First-principles data

Compound, Symmetry, System, Theory, Remark, Result, measured
a-InGaZnO₄ at a low density of 5.24 g/cm³, -, "In atom (bonded to 5 O at 2.05 to 2.35 Å), undefected host, quenched structure no. 3", HSE06 on r2SCAN geometries, "such values missed their lab check, which had only other elements; a learned potential made the glass", ¹¹⁵In quadrupole coupling C_Q (eQV_zz/h) 119 MHz, -
pristine Ru(0001), -, "dicarbonyl(cyclopentadienyl)(ethyl)ruthenium adsorbed on a full inhibitor layer of bis(dimethylamino)dimethylsilane (bound by SiMe2(NMe2)2 → SiC6H17N2* + ½ H2; 1.9 per nm²), cell footprint 1.57 nm², gas pressure set to 10 Pa", transition-state theory on optB88-vdW//r2SCAN+rVV10, not checked against measurements; with estimated vibrations, "common logarithm of the fraction of sites occupied by the intact molecule at equilibrium at 250 °C, disregarding reactions -7.4", -
CoSi2, Fm-3m, off-center Ti on Co's site, DFT (r2SCAN), not checked against measurements, "defect formation energy relative to the lowest-energy Ti site at the Co-rich limit where a native defect becomes spontaneous 2.70 eV; defect formation energy relative to the lowest-energy Ti site at the Si-rich limit where a native defect becomes spontaneous 1.76 eV; E_f − E_f,min for Ti sites at mid-range chemical potentials 2.23 eV", -
dissociative electron attachment to gas-phase PtCl₂(CO) yielding PtCl(CO)⁻ + Cl, -, -, ωB97M-V//ωB97X-D3(BJ), not checked against measurements, thermodynamic threshold energy at 0 K -0.93 eV, -
6-atom Ti cluster on bare β-Mo₂N(001), -, "most stable cluster geometry obtained, surface reaction not included", r2SCAN+rVV10, this method missed its lab check; rests on an intact structure that is metastable against reacting with the surface; the slab's magnetism may be an artefact, "energy gain per atom on clustering of isolated adatoms (positive if clustering is favorable) 0.76 eV; energy required to detach a single atom from the cluster onto the bare surface as an isolated adatom 1.18 eV; E_f/atom, referenced to the bulk metal 0.03 eV; E_b = (E_slab + n E_atom − E_cluster/slab)/n 4.85 eV; reaction energy for dissociation into adsorbed fragments of 4 and 2 atoms 1.08 eV; reaction energy for dissociation into adsorbed fragments of 3 and 3 atoms 1.36 eV", -
Ta(CH3)3Cl2 adsorbed on N-terminated ε-TaN(10-11), -, -, rev-vdW-DF2, "this method missed its lab check on binding energies; some starts fell apart, so it may be short-lived", adsorption free energy in the harmonic approximation at 200 °C and 10 Pa -1.84 eV; adsorption free energy in the harmonic approximation at 300 °C and 10 Pa -1.51 eV; adsorption free energy in the harmonic approximation at 400 °C and 10 Pa -1.18 eV, -
gaseous SnF(OH)2⁻, -, "singlet, anion of: fluorodihydroxotin", ωB97X-D3(BJ), -, d(Sn–F) 2.036 angstrom; distance from the Sn centre to the nearest ligand O atom 2.042 angstrom; longest center-to-ligand Sn–O distance 2.054 angstrom; θ_min(F–Sn–O) 89 degrees; max. bond angle F-Sn-O 96 degrees; θ(O–Sn–O) 95 degrees, -
diamond-cubic Ge, Fd-3m, interstitial Li, HSE06 + a hydrogenic model with r2SCAN's band mass, "an unsure finite-size correction; a lower state may be missing; spin-orbit coupling matters here, and is left out; too shallow, from the light mass at Γ; this method missed its lab check", transition level ε(0/+1) measured from the VBM 0.76 eV; transition level ε(0/+1) measured down from the CBM 0.00 eV, "Ge (Fd-3m): defect level below the conduction band 9.89 meV (for Li, donor, interstitial), defect level below the conduction band 0.0093 eV (for Li, donor, interstitial, dilute limit)"
gaseous CH2=CHCN, -, name: acrylonitrile, B2GP-PLYP-D3(BJ)//ωB97X-D3(BJ), -, IP_vert 11.00 eV; adiabatic IP 10.75 eV, -
an extra Zn atom in porous organosilicate glass (SiCOH) with two methyl groups to three Si, -, "charge 0, mean over cells' lowest sites", HSE06 on r2SCAN geometries, not checked against measurements; the glass is a bond-switching model, solution energy relative to an isolated Zn atom -0.01 eV, -
otherwise H-terminated Si(110), -, "reaction GeH3* → GeH* + H2(g) (elimination from an adsorbed fragment; the group's H leaves with one of its own H atoms) at two bonded surface atoms (Si-GeH3 and Si-H), 1.25 nm² surface cell", RPBE//r2SCAN+rVV10, not checked against measurements; the surface rearranged as it relaxed, "ΔE to the non-interacting products (reaction energy) 1.03 eV; E_rxn, adsorbed final state, no desorption 1.06 eV; energy needed to release the adsorbed product into the gas phase -0.03 eV", -
amorphous phase of In-Ga-Zn-O with 1:3:2 cation stoichiometry, -, "Ga atom (bonded to 4 O at 1.81 to 1.94 Å), undefected host, quenched structure no. 4", HSE06 on r2SCAN geometries, such values missed their lab check; a learned potential made the glass, ⁷¹Ga NMR quadrupolar coupling parameter C_Q 27.8 MHz, -
Ir(211) with adsorbed CH₃C(CH₂)OH, -, -, detailed balance with unit sticking on rev-vdW-DF2, this method missed its lab check on binding energies, log10 of the desorption rate constant in s⁻¹ at 200 °C -3.9; log10 of the desorption rate constant in s⁻¹ at 300 °C -0.1; log10 of the desorption rate constant in s⁻¹ at 400 °C 2.5, -
gaseous In(NH2), -, name: amidoindium, r2SCAN-D4//ωB97X-D3(BJ), not checked against measurements, IP_vert 8.50 eV; adiabatic IP 7.86 eV, -
"thermal ALD of NiAl on Al/Ni-terminated NiAl(110) from Ni(tmeda)Cl2, then Al(CH3)3, then H2", -, "doses: 10 Pa for 2 s then 100 Pa for 10 s then 100 Pa for 10 s, with 5 s purges, tmeda: tetramethylethylenediamine", a mean-field microkinetic model on optB88-vdW//rev-vdW-DF2 (worse than guessing on published processes), "this model missed its lab check; the model has no sink for the precursor's carbon, so any that stays limits growth; self-limited growth, off the film's composition, with solid AlN favoured", net per-cycle Al growth at 400 °C 3.1 atoms/nm²; net per-cycle Ni growth at 400 °C 1.9 atoms/nm², -
gas-phase dissociation CuCp(OH2) → Cu(OH2) + Cp, -, -, ωB97M-V//ωB97X-D3(BJ), not checked against measurements, bond dissociation energy at 0 K 3.01 eV, -
"surface of dried amorphous SiO₂, with exposed Si atoms under strain and 1.4 free OH per square nanometre", -, "F atom (bonded to Hf, and to Si of the surface) of intact adsorbed HfF4, 0.69 nm⁻² coverage", HSE06 ΔSCF on r2SCAN+rVV10 geometries, "not checked against measurements; one small patch, and a learned potential made the glass; the surface is metastable, as it has a lower form; partly dissociated, with a bond stretched by over 18%; at best metastable, as a reacted form is lower", F 1s binding energy shift relative to F bonded to Hf in gas-phase HfF₄ 0.15 eV, -
a free-standing (110) film of 6 cation layers cut from tetragonal (P42/nmc) HfO2, -, "indexed on a 3.6 × 3.6 × 5.2 Å cell, 1×2 cell, bare, held to its symmetry", PBEsol on r2SCAN+rVV10 geometries, not checked against measurements; keeps its phase only while its symmetry is held, surface energy γ (mean of both faces) 1.81 J/m²; E − E(bulk monoclinic P21/c) 625.6 meV per cation; absolute electrostatic potential energy difference between the vacuum regions on either side of the slab 0.00 eV, -
"Xe–Os pair (neutral atoms, isolated)", -, "lowest potential curve found, separated-atom asymptote set to zero", scalar-relativistic LDA, not checked against measurements, interaction energy at a separation of 0.4 Å 8688.1 eV; interaction energy at a separation of 0.45 Å 6029.9 eV; interaction energy at a separation of 0.5 Å 4335.6 eV; interaction energy at a separation of 0.6 Å 2406.8 eV; interaction energy at a separation of 0.7 Å 1386.8 eV; interaction energy at a separation of 0.8 Å 822.8 eV, -
B₂H₆ on TiN(111) capped by 1 ML O in the N lattice sites of the next layer, -, "molecular adsorption, coverage 1.08 nm⁻²", r2SCAN+rVV10, an idealized termination, "E_def(surface) 0.00 eV; ΔE_def of the adsorbate 0.00 eV; interaction energy of adsorbate and substrate frozen in their adsorbed geometries -0.25 eV; ΔE_c,nl on adsorption (nonlocal dispersion term) -0.19 eV", -
gas-phase reaction InEt → In + Et, -, -, CCSD(T)//PBE0-D3(BJ), not checked against measurements; spin-orbit coupling is treated only roughly, DH_298 (bond dissociation enthalpy) 189.8 kJ mol⁻¹, -
amorphous ternary oxide containing gallium and zinc in a mole ratio of 1 to 2, -, "Zn atom (neighbours O at 1.89, 1.90, 2.06, 2.22 and 2.39 Å; nearest metal Ga at 2.75 Å; 2.97 Å from the defect) at interstitial H (charge 0; as H on metal; nearest metals Zn at 1.7 Å, Zn at 1.9 Å, Zn at 2.9 Å, Zn at 3.0 Å and Ga at 3.1 Å)", LAK on r2SCAN geometries, a learned potential made the glass; this form is never the stable one in HSE06, s-projected atomic spin population (PAW sphere) -0.003 electrons; p-projected spin density integrated over the atomic PAW sphere -0.002 electrons; atomic d spin population ρ_d within the PAW radius 0.007 electrons, -
gas-phase dissociation ZnCpMe → ZnCp + CH3, -, -, B2GP-PLYP-D3(BJ)//ωB97X-D3(BJ), not checked against measurements, bond dissociation energy at 0 K 2.97 eV, -
tetragonal lead titanate, "P4mm, No. 99", "Pb-site Y (Y(Pb)), chemical potentials referenced to the elemental phases", rev-vdW-DF2 with HSE06 band edges, not checked against measurements, energy of defect formation with the Fermi level at the gap centre -5.73 eV; q minimizing the formation energy E_f(q) at E_F = E_g/2 above the VBM 1 e, -
amorphous Si₃N₄ surface with 4.3 NH₂ and 4.3 NH groups per nm², -, "F atom (in C4F5; bonded to C; F-C 1.37 Å; one of 3 alike) of reacted hexafluorobutadiene (split into C4F5 (on N) and F (on Si)), 0.86 nm⁻² coverage", r2SCAN ΔSCF on r2SCAN+rVV10 geometries, "not checked against measurements; one small patch, and a learned potential made the glass; the surface is metastable, as it has a lower form; other products may be lower", "initial-state part of the F 1s shift (relative to F bonded to C in gaseous C4F6, 1.35 Å from its heavy neighbour) -1.40 eV", -
gas-phase electron-impact dissociative ionization YHCl₂ + e⁻ → H⁺ + YCl₂ + 2e⁻, -, -, r2SCAN-D4//ωB97X-D3(BJ), not checked against measurements, thermodynamic threshold energy at 0 K 16.53 eV, -
hydroxylated α-Al₂O₃(0001) surface (15.3 bridging OH nm⁻²), -, "reaction O-H* + BCl3 → O-BCl2* + HCl (first ligand exchange), 1.37 nm² surface cell", r2SCAN+rVV10, -, zero-point energy correction to the activation energy from the adsorbed state -0.11 eV; zero-point energy correction to the transition-state energy relative to the separated reactants -0.10 eV; zero-point correction to E_ads before reaction 0.01 eV, -
free-standing (110) slab of tetragonal (P42/nmc) ZrO₂ with 5 cation layers, -, "Miller indices referred to a 3.6 × 3.6 × 5.2 Å cell, clean surface, symmetry-constrained", HSE06 on r2SCAN+rVV10 geometries, not checked against measurements; keeps its phase only while its symmetry is held; the k-mesh can miss a band edge, electron affinity measured from the bulk E_C to the mean of the two surface vacuum levels 3.14 eV, -
gas-phase dissociation GeMe3(SMe) → GeMe3 + SMe, -, -, r2SCAN-D4//ωB97X-D3(BJ), not checked against measurements, bond dissociation energy at 0 K 3.24 eV, -
HF adsorbed on Rh(111) with an N precoverage of 6.0 nm⁻², -, surface cell area 1.01 nm², rev-vdW-DF2, this method missed its lab check on clean surfaces; the layer rearranges into a lower form than its reference, adsorption energy ΔE_ads (exothermic negative) -0.22 eV; change in adsorption energy relative to the clean surface (positive = weaker binding) -0.03 eV, -
CH₃C(O)OOH + GeF₃(SiH₃) → CH₃COOH + GeF₃(OSiH₃) (in water), -, "solutes in molecular (undissociated) form, 1 M in pure water, implicit solvation only", DLPNO-CCSD(T)/CBS//B3LYP-D4 plus ωB97M-V/SMD solvation, checked against only a few measurements, Gibbs free energy of reaction at 25 °C -414.3 kJ mol⁻¹, -
"Si-C bond breaking in the Si(OH)₃-C(SiH₃)₃ model cluster for SiC or SiCO (etchant: HF, solvent: water)", -, "associative attack at 1 molar etchant, with 3 more water molecules included explicitly", LC-ωPBE-D3(BJ)/SMD//B3LYP-D4, "this method missed its lab check; the change with temperature is unreliable; rough, as its top isn't a saddle", log10 of the pseudo-first-order Eyring rate constant per bond in s⁻¹ at 80 °C and 1 mol/L etchant -6.7, -